N2O* → N2* + O* on Mo(110) precovered with 1.8 CH2CHCHCH2/nm², 1.12 nm² cell by harmonic transition-state theory on optB88-vdW//rev-vdW-DF2 (remark: the same calculation in rev-vdW-DF2 missed its lab check on clean surfaces' barriers; the layer rearranges into a higher form than its reference, and a lower one may exist; an adsorbed state may be short-lived; it may split as it lands; the layer has a lower arrangement that the search missed; no saddle, as the path falls straight to the products) → log10 k_fwd (s⁻¹) at 200 °C 13.0, log10 k_fwd (s⁻¹) at 300 °C 13.1, log10 k_fwd (s⁻¹) at 400 °C 13.1